Within r²SCAN+rVV10, Pm-3n V3Sb(110) on F-43m CdS(110) is found to have a shortest distance across the interface of 2.31 Å and an interface dipole potential of -1.12 eV.
Within HSE06+SOC, GaAs0.5Sb0.5/In0.25Ga0.75As0.875Sb0.125 on InP(001) is found to have a conduction band discontinuity ΔEc (positive if higher in In0.25Ga0.75As0.875Sb0.125) of -0.374 eV, a valence band discontinuity ΔEv (positive if higher in GaAs0.5Sb0.5) of 0.191 eV, a calculated energy gap of GaAs0.5Sb0.5 of 0.741 eV and a calculated energy gap of In0.25Ga0.75As0.875Sb0.125 of 0.558 eV.
the Rh(111)/WO3(001) (monoclinic tungsten trioxide structure) interface was studied in r²SCAN+rVV10 with HSE06 band edges, where its n-SBH equals 0.35 eV.
Within r²SCAN, TaCr2 deposited on Ga2AsSb(110) is found to have an interfacial energy γ of 0.98 J/m².
the junction between Zn0.4375Mg0.5625S0.5625Se0.4375 and AlAsSb (Sb fraction 0.0625), strained to GaAs (110) was studied in HSE06+SOC, where its valence band discontinuity ΔEv (positive if higher in Zn0.4375Mg0.5625S0.5625Se0.4375) equals -1.569 eV, its calculated energy gap of Zn0.4375Mg0.5625S0.5625Se0.4375 equals 3.364 eV and its calculated energy gap of AlAs0.9375Sb0.0625 equals 1.765 eV.
Within HSE06+SOC, Al0.75Ga0.25As/In0.625Al0.375As0.125P0.875 on GaAs(001) is found to have a conduction band discontinuity ΔEc (positive if higher in In0.625Al0.375As0.125P0.875) of -0.019 eV, a valence band discontinuity ΔEv (positive if higher in Al0.75Ga0.25As) of 0.134 eV, a calculated energy gap of Al0.75Ga0.25As of 1.961 eV and a calculated energy gap of In0.625Al0.375As0.125P0.875 of 2.076 eV.
Gd3Si5 deposited on 4H-SiC(0001) was studied in r²SCAN, where its interfacial energy γ equals 1.78 J/m².
Pnma Ca2Si(100) on C2/m CuNbO3(110) was studied in r²SCAN+rVV10 with HSE06 band edges, where its valence band discontinuity ΔEv (positive if higher in Ca2Si) equals 1.97 eV and its conduction band discontinuity ΔEc (positive if higher in Ca2Si) equals 0.40 eV.
amorphous Ba0.8La0.2O1.1 on Si was studied in dielectric-dependent PBE0 (remark: a learned potential made the glass; this method failed its lab check), where its calculated Eg (insulator) equals 4.205 eV.
Ta3Sn deposited on AlN(10-10) was studied in r²SCAN with HSE06 band edges (remark: this method failed its lab check), where its n-SBH equals 2.60 eV and its p-SBH equals 3.01 eV.
Within r²SCAN+rVV10, SiC(110) [F-43m] on MgF2(110) is found to have a work of interfacial separation of 1.15 J/m², a shortest distance across the interface of 1.65 Å and an interface dipole potential of 0.90 eV.
Within r²SCAN, a-SiO2/largely crystalline HfO2 with a mixed RbO_x–ZrO_x layer (50% Rb, 50% Zr) (remark: a learned potential made the glass) is found to have a Vth shift of -1.130 V, a change in thickness on adding the layer of 2.787 Å and a ΔE per cation vs. crystalline oxide of -0.944 eV.
the junction between InAlP (In fraction 0.6875) and InAlP (In fraction 0.875), strained to In0.875Al0.125P (001) was studied in HSE06+SOC, where its conduction band discontinuity ΔEc (positive if higher in In0.875Al0.125P) equals -0.254 eV, its valence band discontinuity ΔEv (positive if higher in In0.6875Al0.3125P) equals -0.027 eV, its calculated energy gap of In0.6875Al0.3125P equals 1.948 eV and its calculated energy gap of In0.875Al0.125P equals 1.667 eV.
Within r²SCAN+rVV10, ScPd3(110) on Rb3AuO(110) (remark: this method failed a lab check: work of separation) is found to have a work of interfacial separation of 1.53 J/m².
Within r²SCAN+rVV10 with HSE06 band edges, the Zn(0001)/BN(110) (zinc blende structure) interface is found to have an n-SBH of 1.82 eV.
Pt2Si(100) on RuGa2(111) was studied in r²SCAN+rVV10, where its shortest distance across the interface equals 2.46 Å and its interface dipole potential equals 0.69 eV.